First-principles data

With r2SCAN meta-GGA, we obtain for Ba2SrHfTi2O9 [Cmmm] (remark: doubtful: the cell and its end members may not have kept one structure) a mixing enthalpy with respect to Cmmm Ba<sub>2</sub>SrTi<sub>3</sub>O<sub>9</sub> and Cmmm Ba<sub>2</sub>SrHf<sub>3</sub>O<sub>9</sub> of 9.049 meV/atom.